{"formula": "the intermediate in the aqueous oxidation of the Si-Si bond of Si(OH)-Si at a corner of a ten-atom cage cut from silicon and capped with H, as on a (111) face (a cluster model of silicon) by H2O2 with HCl", "case": "3 further explicit waters, etchant at 1 mol/L, its parts already together, multistep oxidation; at this point: adduct", "xc": "ωB97M-V/SMD//B3LYP-D4", "WBI(Si–Si_leaving)": 0.94, "IAO net charge q(Si) of the central atom [e]": 0.69, "partial charge on the leaving silicon from intrinsic atomic orbital analysis [e]": 0.18}
{"formula": "second transition state for aqueous OH⁻ cleaving the Si-Si bond of the Si model cluster Si(OH)3-SiH(SiH3)2", "case": "3 further explicit waters, etchant at 1 mol/L, associative path; at this point: Si-Si breaks", "xc": "ωB97M-V/SMD//B3LYP-D4", "WBI(Si–Si_leaving)": 0.49, "IAO net charge q(Si) of the central atom [e]": 1.73, "partial charge on the leaving silicon from intrinsic atomic orbital analysis [e]": -0.29}
{"formula": "third transition state in the aqueous oxidation of the Si-Si bond of Si(OH)3-Si(SiH3)2GeH3 (a cluster model of SiGe) by peracetic acid", "case": "3 further explicit waters, etchant at 1 mol/L, multistep oxidation; at this point: Si-O forms, Si-Si breaks, O-O breaks and H transfer", "xc": "ωB97M-V/SMD//B3LYP-D4", "WBI(Si–Si_leaving)": 0.67, "IAO net charge q(Si) of the central atom [e]": 1.62, "partial charge on the leaving silicon from intrinsic atomic orbital analysis [e]": -0.18}
{"formula": "first transition state in the aqueous oxidation of the Si-Si bond of SiH(OH)-Si on an edge of a ten-atom cage cut from silicon and capped with H, as on a (100) face (a cluster model of silicon) by H2O2 with F⁻", "case": "3 further explicit waters, etchant at 1 mol/L, its parts already together, multistep oxidation; at this point: Si-O forms and 2 H transfers", "xc": "ωB97M-V/SMD//B3LYP-D4", "WBI(Si–Si_leaving)": 0.93, "IAO net charge q(Si) of the central atom [e]": 0.78, "partial charge on the leaving silicon from intrinsic atomic orbital analysis [e]": 0.00, "Si-O WBO (bond being formed)": 0.30}